Simulation summary

GeSi₃ in P3m1, in the unit cell of SnSi₃ by DFT-PBE → ⟨dNN⟩ 2.484 Å, mean Ge-site bond distance (CN = 4) 2.513 Å
ScTaO4 in P-4m2 by DFT (LDA) → heat of formation -3.45 eV atom⁻¹
YNbO₄ (yttrium niobate) in P2/c, +1.6% (001) biaxial strain by DFT-PBEsol → strain energy per atom 4.941 meV/atom, mean biaxial stress (tension positive) 4.135 GPa
thiospinel CuV₂S₄, P = 6 GPa by DFT-PBEsol → lattice constant a 9.496 Å, mass per unit volume 4.556 g/cm3, ⟨dNN⟩ 2.188 Å, shortest center-to-vertex distance in the V coordination polyhedron 2.332 Å, longest V bond length in the first coordination shell 2.332 Å, ΔV/V0 -7.254 % [experimental value: CuV2S4 (spinel, Fd-3m) at ambient pressure: a = 9.808 Å, density 4.12 g/cm³ (X-ray density)]